Computed values

r²SCAN+rVV10 run on bare Mo(110), band of the twist of CH2 bonded to C and three Mo (mixed with the twist of CH2 bonded to C and two Mo; one mode per cell) at the reacting site after the step Et* → CH2=CH2* + H* (earlier: Et is adsorbed alone), 1.1 nm² cell (remark: not checked against measurements; the product may have lower forms) finished: infrared intensity I_⊥ (per cell, field perpendicular to the surface plane) = 0.9 km/mol
DFT (PBEsol) run on hydroxylated monoclinic HfO2(-111), with 2.3 terminal OH and 2.3 bridging OH per nm², band of the C-H stretch of CH3 bonded to C (mixed with the C-H stretch of CH2 bonded to C and Ga; one mode per cell) at the reacting site after the step O-H* + GaEt3 → O-GaEt2* + C2H6, 1.3 nm² cell (remark: not checked against measurements; the product may have lower forms; rough, from few k-points) finished: per-cell infrared absorption intensity summed over x and y in the surface plane = 6.6 km/mol
DFT (PBEsol) run on hydroxylated α-Al2O3(0001) (15.3 bridging OH/nm²), band of the wag of CH2 bonded to C and Si (mixed with the rock of CH3 bonded to C; twist of CH2 bonded to C and Si; 2 modes per cell) at the reacting site after the step O-H* + Si(nPr)Cl3 → O-Si(nPr)Cl2* + HCl, in-plane cell area of 1.4 nm² (remark: not checked against measurements; the product may have lower forms; rough, from few k-points) finished: per-cell infrared absorption intensity summed over x and y in the surface plane = 27 km/mol
DFT (PBEsol) run on SiO2 (amorphous, surface OH: 4.1 nm⁻²), band of the O-H stretch of weakly hydrogen-bonded OH bonded to Si (one mode per cell) at the reacting site before the step O-H* + O-HfI3* → (O)2HfI2* + HI (earlier: HfI4 binds at O-H and loses I as HI), in-plane cell area of 1.5 nm² (remark: not checked against measurements; one small patch, and a learned potential made the glass) finished: infrared intensity I_⊥ (per cell, field perpendicular to the surface plane) = 230 km/mol